Simulation summary

Si (Fd-3m), coherent twin boundary on (111), under 3% compressive strain along the plane's normal, counting the work against that constant stress / r²SCAN / dilatation normal to the fault plane: 0.024 Å
carborundum (SiC) (#186), (0001) 1SSF(3,1), 4H polytype, Zhdanov notation read towards the Si face, free-hole concentration p = 10×10²⁰ cm⁻³ / r²SCAN / dilatation normal to the fault plane: 0.00 Å
zinc monosulfide (ZnS) (#216), intrinsic-type stacking fault on the (111) plane, ε_zz = +3% (z ∥ plane normal), enthalpy at the corresponding fixed σ_zz / r²SCAN / dilatation normal to the fault plane: 0.013 Å / electron potential energy discontinuity at the fault, positive if higher on the cation-face side: 0.017 eV
palladium (Pd) (#225), coherent (111) twin boundary, 3% compressive strain normal to the plane, including the work done against the constant normal stress / r²SCAN (remark: rough) / dilatation normal to the fault plane: 0.02 Å
zinc telluride (ZnTe) (#216), coherent (111) twin boundary, rotational twin / r²SCAN / dilatation normal to the fault plane: 0.018 Å / electron potential energy discontinuity at the fault, positive if higher on the cation-face side: -0.009 eV
elemental ruthenium (Ru) (#225), intrinsic-type stacking fault on the (111) plane, 2% in-plane biaxial tension (strain) / r²SCAN (remark: rough) / dilatation normal to the fault plane: -0.10 Å
aluminium nitride (AlN) (#186), (0001) intrinsic stacking fault with ...ABABCBCB... stacking, p = 10×10²⁰ cm⁻³ / r²SCAN / dilatation normal to the fault plane: 0.038 Å
gallium monophosphide (GaP) (#216), intrinsic-type stacking fault on the (111) plane / r²SCAN / dilatation normal to the fault plane: 0.033 Å / electron potential energy discontinuity at the fault, positive if higher on the cation-face side: -0.009 eV